Simulation summary

compound & space group & theory & result & measured \\
\hline
tetragonal PrRh2Si2 & I4/mmm, No. 139 & r2SCAN & density 7.79 g/cm³; energy above competing phases -85 meV/atom; states at Fermi level 0.51 per eV per atom & - \\
monoclinic Pb2O3 (lead sesquioxide) & P21/c, No. 14 & r2SCAN & formation energy -1.10 eV/atom & formation enthalpy -491.7 kJ/mol (298 K) \\
cubic CuCl(100) deposited on rhombohedral LaAlO3(01-12), fit 3 & - & r2SCAN+rVV10 & shortest distance across 1.85 Å & - \\
W(110) on TiO2-ended SrTiO3(001) (cubic perovskite structure) & - & r2SCAN+rVV10 & spacing 2.11 Å & - \\